RPBE//r²SCAN+rVV10 predicts that the reaction O-H* + O-PO(OMe)2* → (O)2PO(OMe)* + MeOH (later ligand exchange; following O-H* + PO(OMe)3 → O-PO(OMe)2* + MeOH; the grafted P is bonded to one O of the surface) on a-SiO2 at a surface coverage of 4.1 OH/nm² (1.45 nm² supercell) (remark: r2SCAN+rVV10 missed its lab check on barriers; one patch of a glass that a learned potential made) has a barrier height ΔE‡ of 2.50 eV and an E(TS) − E(adsorbed products) of 2.12 eV.